a free-standing (0001) film of 7 cation layers cut from wurtzite (P63mc) ZnO, 2×2 cell, with 2 × (OH⁻ added on the positive face and H⁺ added on the negative face), doped with 2 N for O and 1 O vacancy per 36 Å² cell, dopants in the outermost cation layer at the polarization's negative face | r²SCAN+rVV10 (remark: this method missed its lab check; unsure, as the film's gap is nearly or fully closed in r2SCAN+rVV10 with the dopants in the middle) | segregation energy from the film's middle (negative if favorable): -1.356 eV per N
M-phase (P21/c) ZrO2 (001) film with 6 layers of metal ions and vacuum on both sides, 2×1 cell, bare, doped with 1 N for O and 1 F for O per 54 Å² cell, dopants in the outermost cation layer | r²SCAN on r²SCAN+rVV10 geometries (remark: the same calculation in r2SCAN+rVV10 missed its lab check) | segregation energy from the film's middle (negative if favorable): -0.791 eV per N
anatase TiO2 (101) (bulk I41/amd, free-standing slab, 6 cation layers), 2×1 cell, bare, doped with 1 N for O and 1 F for O per 39 Å² cell, dopants in the second cation layer | PBEsol on r²SCAN+rVV10 geometries (remark: the same calculation in r2SCAN+rVV10 missed its lab check) | segregation energy from the film's middle (negative if favorable): -0.022 eV per N
a free-standing (001) film of 6 cation layers cut from monoclinic (P21/c) Hf0.5Zr0.5O2, Hf and Zr in alternate planes, 2×1 cell, bare, doped with 1 N for O and 1 F for O per 53 Å² cell, dopants in the outermost cation layer at the face with the lower vacuum level before doping | LDA on r²SCAN+rVV10 geometries (remark: the same calculation in r2SCAN+rVV10 missed its lab check) | segregation energy from the film's middle (negative if favorable): -0.853 eV per N